| Compound | Symmetry | Functional | Remark | Alloy formation enthalpy from the P6/mmm parent compounds HfB2 and NbB2 [meV atom⁻¹] |
|---|---|---|---|---|
| B8HfNb3 | #191 | RPBE | doubtful: it includes the strain energy of another functional's geometry | 4.334 |